PBEsol gives Ag3Al in Pm-3m a volume of 16.2 Å³/atom.